r²SCAN gives a Sb substitutional on Ti (Sb(Ti)) in TiSiC₂ [P6₃mc, hexagonal] (Sb doping level: 25%) (remark: doubtful: the moment doesn't fit the electron count, so bands are partly filled on this k-mesh) a cell spin magnetic moment of 0.778 μB and a largest atomic spin magnetic moment of 0.188 μB.
r²SCAN gives a neutral Ba monovacancy (V(Ba)) in Ba₂TiSnO₆ [Fm-3m, cubic] (supercell size: 30 atoms) (remark: doubtful) a cell spin magnetic moment of 2 μB.
HSE gives a neutral Al vacancy in Sc3AlN4 [Pmmm] (under +0.75% of biaxial strain in the (100) plane ({110} on the underlying cubic axes), 32-atom cell) (remark: doubtful) a cell spin magnetic moment of 0.249 μB and a largest atomic spin magnetic moment of 0.048 μB.
r2SCAN+rVV10 gives a Se substitutional on Cl (Se(Cl)) (site 1 of 2) in Na₄Cl₃Br [Immm, orthorhombic] (doped with 8.33% selenium and biaxially strained by -0.75% in the (100) plane) a cell spin magnetic moment of 1 μB and a largest atomic spin magnetic moment of 0.494 μB.
r²SCAN gives a neutral Si monovacancy (V(Si)) (site 4 of 4) in SiGe [P1, triclinic] (supercell size: 32 atoms) (remark: doubtful: the moment doesn't fit the electron count, so bands are partly filled on this k-mesh) a cell spin magnetic moment of 0.870 μB and a largest atomic spin magnetic moment of 0.182 μB.
GGA-PBEsol gives a neutral Ge monovacancy (V(Ge)) (4-fold site) in Ge₃Si₃N₈ [R-3m, rhombohedral] (supercell size: 28 atoms) (remark: doubtful) a cell spin magnetic moment of 0.274 μB and a largest atomic spin magnetic moment of 0.062 μB.
GGA-PBE predicts that a B substitutional on C (B(C)) (site 1 of 5) in Ti₂Si₃C₅ [Cm, monoclinic] (on 1 of 15 sublattice sites) has a cell spin magnetic moment of 1 μB and a largest atomic spin magnetic moment of 0.339 μB.
PBE+D3(BJ) predicts that a neutral B monovacancy (V(B)) in Al₂BP₃ [I-4m2, tetragonal] (supercell size: 30 atoms) (remark: doubtful) has a cell spin magnetic moment of 0.000 μB and a largest atomic spin magnetic moment of 0.000 μB.
PBEsol+D3(BJ) gives a neutral P monovacancy (V(P)) (site 3 of 7) in Ga₄Al₄P₇As [P3m1, trigonal] (supercell size: 48 atoms) (remark: doubtful) a cell spin magnetic moment of 0.250 μB and a largest atomic spin magnetic moment of 0.047 μB.
PBE0 predicts that a neutral P monovacancy (V(P)) (site 2 of 5) in Al₆P₅As [P3m1, trigonal] (supercell size: 48 atoms) (remark: doubtful) has a cell spin magnetic moment of 0.500 μB and a largest atomic spin magnetic moment of 0.037 μB.
GGA-PBEsol predicts that Sb substituting for Ge in a sheet of GeSe (1 in 16) (remark: doubtful) has a cell spin magnetic moment of 0.482 μB and a largest atomic spin magnetic moment of 0.069 μB.
GGA-PBEsol gives a neutral Zn vacancy (site 2 of 2) in MgZnO2 [P3m1] (32-atom cell) (remark: doubtful: the moment doesn't fit the electron count, so bands are partly filled on this k-mesh) a cell spin magnetic moment of 1.764 μB and a largest atomic spin magnetic moment of 0.340 μB.
GGA-PBEsol predicts that a N substitutional on O (N(O)) in B4 ZnO (on 1 of 18 sublattice sites) has a cell spin magnetic moment of 0.908 μB and a largest atomic spin magnetic moment of 0.254 μB.
LDA predicts that Ge substituting for Ga in Al3GaP4 [P-43m] (1 in 4) (remark: doubtful) has a cell spin magnetic moment of 0.000 μB and a largest atomic spin magnetic moment of 0.000 μB.
GGA-PBEsol predicts that a C substitutional on N (C(N)) (next to 3 Cr and 3 W) in W₂MoCrN₄ [Cm, monoclinic] (on 1 of 12 sublattice sites) (remark: doubtful) has a cell spin magnetic moment of 1.764 μB.
rSCAN predicts that a neutral Al monovacancy (V(Al)) (site 1 of 3) in Na₃LiAl₄O₈ [C2, monoclinic] (supercell size: 32 atoms) has a cell spin magnetic moment of 3 μB and a largest atomic spin magnetic moment of 0.619 μB.